DFT results

At the SG4 level, the (100) face of As3Ga2In (#5) (6.1 Å thick film) shows an electron affinity of 4.43 eV.

At the r2SCAN level, GeS7Sb4 (#11) shows a calculated widest gap near the Fermi level of 1.265 eV and a calculated gap between filled and empty levels of 1.265 eV.

At the r2SCAN level, the (10-10) face of Cd2MgS6Zn3 (#157) (5.9 Å thick film) shows a surface energy of 0.46 J/m².

According to HSE06, substitutional Ge on the Ga site (Ge_Ga) in chalcopyrite CuGaS2 (1/8 substitution) has a calculated gap between filled and empty levels of 0.000 eV.

At the r2SCAN level, HfNi9Si2 (#123) shows a density of states within about 0.4 eV of the Fermi level of 0.555 states/eV per atom.

According to HSE06, the (010) face of KO6Pb2Ru (#14) (12.5 Å thick film) has a net magnetic moment of 0.16 μB per atom.

At the PBEsol level, the (110) surface of TaRu5Si4 (P4/mmm) (6.2 Å film) shows a surface energy of 2.26 J/m².

According to r²SCAN+rVV10, substitutional Al on the Mn site (Al_Mn) in Ba2MnS3 (#62) (Al doping level: 25%) (remark: not the ground state; doubtful: the moment doesn't fit the electron count, so bands are partly filled on this k-mesh) has a net spin moment of the cell of 14.4 μB and a largest spin moment on one atom of 4.277 μB.

At the r2SCAN level, a neutral native Ge interstitial (Ge_i) in CaGe2Rh2 (#139) (25-atom simulation cell) shows a density of states within about 0.4 eV of the Fermi level of 0.397 states/eV per atom.

At the HSE06 level, Ag2LaSi2 (#139) shows a density of states within about 0.2 eV of the Fermi level of 0.209 states/eV per atom.

At the mBEEF level, a neutral vacancy on the Mo sublattice (V_Mo) in MoPd3 (#139) (in the molybdenum-rich limit, using a cell of 36 atoms) (remark: doubtful: it includes the strain energy of another functional's geometry) shows a formation energy of 0.69 eV.

At the PBEsol level, CsLaTe2 (#160) shows an elastic constant C33 of 47.12 GPa, an elastic constant C44 of 14.18 GPa, a Poisson's ratio (Hill average) of 0.283, a longitudinal speed of sound in a polycrystal of 2.886 km/s, a transverse speed of sound in a polycrystal of 1.588 km/s and an elastic Debye temperature of 151.8 K.